Calculated properties

With DFT-LDA, we obtain for Na₂S₃ in Cmc2₁ (remark: doubtful) a harmonic mean of the directional hole effective masses of 1.132 mₑ.
Calculations on the (11-20) surface of NaBa3N in P63/mmc (12.5 Å film) with DFT (PBEsol) yield a surface formation energy of 0.28 J/m2.
With PBE+D3(BJ), we obtain for the (101) surface of Bi2O2Se in I4/mmm (3.7 Å film) an electron affinity of 3.49 eV.
Calculations on a sheet of BiSbTe₂Se with PET-OMat-S (machine-learned potential) yield a formation energy per atom of -0.22 eV/atom.